Simulation summary

| Formula | Symmetry | System | Functional | Remark | Result |
|---|---|---|---|---|---|
| (100)-oriented Co2NiSi6 surface | I4/mmm, tetragonal | 7.5 Å film | DFT (LDA) | doubtful: the cell's symmetry or starting geometry may have kept it from a lower structure | average DOS within approximately ±0.2 eV of the Fermi level 0.537 states/eV per atom |
| AlB2-type ScB2 | - | - | DFT-PBEsol | - | average DOS within approximately ±0.2 eV of the Fermi level 0.306 states/eV per atom; mean Fermi speed 6.089 10⁵ m/s |
| Ti2BC | P21/m | (100) surface, 4.4 Å film | r2SCAN+rVV10 | - | average DOS within approximately ±0.2 eV of the Fermi level 0.495 states/eV per atom |
| W3GeSi5 | Imm2, orthorhombic | - | DFT-PBEsol | doubtful | average DOS within approximately ±0.2 eV of the Fermi level 0.105 states/eV per atom |
| (001)-oriented RuCoAl2 surface | P2_1, monoclinic | 9.3 Å film | DFT (LDA) | - | average DOS within approximately ±0.2 eV of the Fermi level 1.086 states/eV per atom |
| TaWN2 | P-6m2 | (11-20) surface, 7.3 Å film | DFT-PBEsol | - | average DOS within approximately ±0.2 eV of the Fermi level 0.444 states/eV per atom |
| CuAl | P4/mmm | (110) surface, 6.2 Å film | DFT-PBE | - | average DOS within approximately ±0.2 eV of the Fermi level 0.417 states/eV per atom |
| WTiO4 | Cmmm | (010) surface, 3.5 Å film | DFT (LDA) | - | average DOS within approximately ±0.2 eV of the Fermi level 0.785 states/eV per atom |